fluorite cadmium difluoride (Fm-3m), (111) slab, 12.7 Å thick film by DFT-r2SCAN -> computed electronic band gap 3.9 eV [measured: bulk CdF2 (Fm-3m): band gap = 8.0 eV (approximate)]
HfS4Sn (Imma) by PBE0@PBE -> computed electronic band gap 1.8 eV